First-principles data

compound & symmetry & method & result \\
\hline
La$_4$ZrP$_5$ & I4, no. 79 & r2SCAN+rVV10 & electrons per atom (filled shells, La 5d) 2.0; electrons per atom (filled shells, La 4f) 0.2; band centre from the Fermi level (filled shells, La 4f) -1.99 eV; electrons per atom (filled shells, Zr 4d) 2.7; electrons per atom (filled shells, P 3p) 3.9; band centre from the Fermi level (filled shells, P 3p) -2.51 eV \\
La4Al3Sn & Pmm2 & r2SCAN & resistivity times mean free path along worst axis 241 ×10⁻¹⁶ Ω m² \\
Fe$_2$Sc$_3$B$_2$N$_3$ & I4/mmm, no. 139 & r2SCAN & nearest neighbours (B–N) 1.46 Å; nearest neighbours (Fe–B) 2.10 Å; nearest neighbours (Sc–N) 2.13 Å \\
Ba$_3$SnTa$_2$O$_9$ & P$\bar{3}$m1, no. 164 & r2SCAN & field gradient Vzz (Sn) -2.87 ×10²¹ V/m²; field gradient's asymmetry (Sn) 0.00; field gradient Vzz (Ta) 8.22 ×10²¹ V/m²; field gradient's asymmetry (Ta) 0.00; quadrupole coupling size (Ta) 630 MHz; highest NQR line (Ta) 135 MHz \\